First-principles data

With PBEsol on rescaled r2SCAN geometries, we obtain for a free-standing [110] NW (diameter 1.46 nm) of platinum dialuminide (space group Fm-3m) (longitudinal transport at 300 K, one 41-atom Al27Pt14 unit per period) (remark: not checked against measurements) a ballistic conductance of 9.12 G₀, a ballistic conductance per unit area of 0.421 ×10¹⁵ S/m², a ratio of ballistic conductance per cross-sectional area to that of the bulk of 0.473 and a conductivity ratio σ/σ_bulk assuming equal, constant relaxation times of 0.304.
Calculations on a free-standing [110] NW (diameter 0.84 nm) of ditantalum silicide (space group I4/mcm) (longitudinal transport at 300 K, one 30-atom Ta20Si10 unit per period) with PBEsol + non-self-consistent spin-orbit coupling on rescaled r2SCAN geometries (remark: not checked against measurements; partly reconstructed from the ideal cut; run without spin, though it may be magnetic) yield a G_ball (ΔEF = -0.2 eV) of 1.78 G₀, a G_ball (ΔEF = -0.1 eV) of 1.86 G₀, a G_ball (ΔEF = +0.1 eV) of 2.32 G₀ and a G_ball (ΔEF = +0.2 eV) of 1.49 G₀.
Calculations on a free-standing [100] NW (diameter 1.15 nm) of osmium monosilicide (space group Pm-3m) (longitudinal transport at 300 K, one 24-atom Os12Si12 unit per period) with PBEsol + non-self-consistent spin-orbit coupling on rescaled r2SCAN geometries (remark: not checked against measurements; run without spin, though it may be magnetic) yield a ballistic conductance of 10.5 G₀, a ballistic conductance per unit area of 0.784 ×10¹⁵ S/m², a ratio of ballistic conductance per cross-sectional area to that of the bulk of 2.21 and a conductivity ratio σ/σ_bulk assuming equal, constant relaxation times of 1.12.
With PBEsol on rescaled r2SCAN geometries, we obtain for a free-standing [100] NW (diameter 1.02 nm) of triniobium aluminide (space group Pm-3n) (longitudinal transport at 300 K, one 24-atom Al6Nb18 unit per period) (remark: not checked against measurements) a ballistic conductance of 4.20 G₀, a ballistic conductance per unit area of 0.407 ×10¹⁵ S/m², a ratio of ballistic conductance per cross-sectional area to that of the bulk of 0.421, a conductivity ratio σ/σ_bulk assuming equal, constant relaxation times of 0.273 and a G↑/(G↑ + G↓) in the ballistic limit (↑ = majority spin) of 66 %.
Calculations on a free-standing [100] NW (diameter 0.48 nm) of OsAl (space group Pm-3m) (longitudinal transport at 300 K, one 4-atom Al2Os2 unit per period) with RPBE on rescaled r2SCAN geometries (remark: not checked against measurements) yield a ballistic conductance of 4.09 G₀, a ballistic conductance per unit area of 1.72 ×10¹⁵ S/m², a ratio of ballistic conductance per cross-sectional area to that of the bulk of 1.40 and a conductivity ratio σ/σ_bulk assuming equal, constant relaxation times of 1.06.
Calculations on a free-standing [10-10] NW (diameter 0.77 nm) of rhenium (space group P6_3/mmc) (periodic cell of 15 atoms, current parallel to the wire, at 300 K) with RPBE on rescaled r2SCAN geometries (remark: not checked against measurements) yield a G_ball (ΔEF = -0.2 eV) of 4.21 G₀, a G_ball (ΔEF = -0.1 eV) of 2.84 G₀, a G_ball (ΔEF = +0.1 eV) of 4.88 G₀ and a G_ball (ΔEF = +0.2 eV) of 5.29 G₀.
With PBEsol on rescaled r2SCAN geometries, we obtain for a free-standing [001] NW (diameter 0.95 nm) of titanium disilicide (space group Cmcm) (longitudinal transport at 300 K, one 18-atom Ti6Si12 unit per period) (remark: not checked against measurements; its moments gain little, and may vanish with more k-points) a ballistic conductance of 3.87 G₀, a ballistic conductance per unit area of 0.424 ×10¹⁵ S/m², a ratio of ballistic conductance per cross-sectional area to that of the bulk of 1.11 and a conductivity ratio σ/σ_bulk assuming equal, constant relaxation times of 0.621.
Calculations on a free-standing 0.76 nm diameter [100] nanowire of TaC (space group Fm-3m) (18 atoms per repeat, as Ta9C9, 300 K, current along the wire) with PBEsol + non-self-consistent spin-orbit coupling on rescaled r2SCAN geometries (remark: not checked against measurements) yield a ballistic conductance of 5.00 G₀, a ballistic conductance per unit area of 0.872 ×10¹⁵ S/m², a ratio of ballistic conductance per cross-sectional area to that of the bulk of 0.920 and a conductivity ratio σ/σ_bulk assuming equal, constant relaxation times of 0.738.